DFT results

| Crystal | Symmetry | System | Theory | Remark | Result |
|---|---|---|---|---|---|
| CuCd2InS4 | I-42m | (100) surface, 5.6 Å film | r²SCAN | - | electron affinity 3.8 eV |
| PdCaSi | P2_1/c | - | r²SCAN | - | average DOS within approximately ±0.4 eV of the Fermi level 0.357 states/eV per atom |
| Bi2Ba5O2 | P4/mmm | Vac_O^{0}, 36-atom cell, from the pure elements | r2SCAN+rVV10 | doubtful: it includes the strain energy of another functional's geometry | formation enthalpy 5.8 eV |
| Cd3PCl3 | Pm | S_P, 1 in 4 | HSE06 | doubtful: it includes the strain energy of another functional's geometry | substitution energy E_sub 0.2 eV |
| CuHfGe2(101) slab | P4/nmm | 3.5 Å film | LDA | doubtful: it includes the strain energy of another functional's geometry | E_surf 1.7 J/m^2 |
| ZnNi2SrF8 | Cmmm | O_F (next to 2 Ni and 1 Zn), 1 in 32 | PBEsol | - | total spin magnetic moment of the cell 17 Bohr magnetons; maximum atom-resolved spin moment 1.775 Bohr magnetons |
| Al2Zn3Cu4(10-10) slab | P-3m1 | 7.2 Å film | r2SCAN+rVV10 | doubtful: the cells may differ in a second way, such as a distortion that only some of them made, so their differences needn't come from the stated change | work function φ 4.5 eV |
| ordered BeHg0.5Zn0.5S2(010) slab | Cm | 3.7 Å film | HSE06 | - | calculated bandgap 4.0 eV |
| ScY3La3Se8 | R-3m | - | HSE06 | - | average DOS within approximately ±0.4 eV of the Fermi level 0.406 states/eV per atom |
| ordered FeAsSb0.5P0.5 | C2/m | - | r²SCAN | - | mean atomic volume 16 Å³/atom |
| Cu6Ni3CoPt2 | Cm | - | MACE-MPA-0 (machine-learned potential) | - | isotropic shear modulus μ (Hill approximation) 60.21 GPa; Hill-averaged Young's modulus 161.3 GPa; highest Γ-point phonon frequency of the simulation cell 239.8 cm-1; ΔE_mix vs. Amm2 PtNi2Cu3 and Amm2 PtCo2Cu3 3.048 meV atom⁻¹; ν_VRH 0.339; speed of sound (longitudinal, polycrystalline) 4.694 km/s |
| Pt3Cs2S4 | Fmmm | - | optB88-vdW | - | calculated maximum gap around the Fermi energy 1.584 eV; calculated E_LUMO − E_HOMO 1.584 eV |
| SnPd2Se3 | P-3 | Vac_Pd^{0} (next to 4 Se and 2 Sn), 36-atom cell | PBEsol | - | average DOS within approximately ±0.4 eV of the Fermi level 0.440 states/eV per atom |
| Ga2Rh2Y | Cmme | Sn_Ga (4-fold site), 1 in 12 | r²SCAN | - | substitution energy E_sub 0.4 eV |
| CaIr2Zn4 | I4/mmm | - | r²SCAN | - | heat of formation -0.3 eV atom⁻¹ |
| MgZr3N4 | I4/mmm | (100) surface, 9.0 Å film | HSE06 | doubtful | work function φ 2.0 eV |
| CrCdF6 | R-3 | Bi_Cd, 1 in 4 | PBEsol | - | total spin magnetic moment of the cell 9 Bohr magnetons; maximum atom-resolved spin moment 1.908 Bohr magnetons |
| SnRh2Cr | P4/mmm | vanadium dopant on a chromium site, 1 in 8 | r²SCAN | - | average DOS within approximately ±0.4 eV of the Fermi level 0.603 states/eV per atom; spin polarization near the Fermi level 57.16 %; total spin magnetic moment of the cell 28.4 Bohr magnetons; maximum atom-resolved spin moment 3.595 Bohr magnetons |
| Zr6B2CS3 | C2/m | - | WC | - | average DOS within approximately ±0.4 eV of the Fermi level 0.346 states/eV per atom |
| Al2Cu2PtIrTi2 | P-4m2 | Vac_Pt^{0}, 32-atom cell | HISS | - | average DOS within approximately ±0.4 eV of the Fermi level 0.400 states/eV per atom |
| AuY2Si2 | - | (100)-oriented film, about 10 Å thick (on the ordered crystal's own axes), with La for the outermost Y | BLYP | - | work function φ 1.8 eV |
| rhombohedral barium cerate(11-20) slab | R-3c | 6.2 Å film | r²SCAN | - | electron affinity 2.7 eV |
| Bi2OS2 | - | sheet | HISS | - | calculated maximum gap around the Fermi energy 3.084 eV; calculated E_LUMO − E_HOMO 3.084 eV |
| cubic boron phosphide(110) slab | - | 19.2 Å film | HSE06 | doubtful: the result may have an error that comes from the set-up or the analysis | ionization energy 6.0 eV |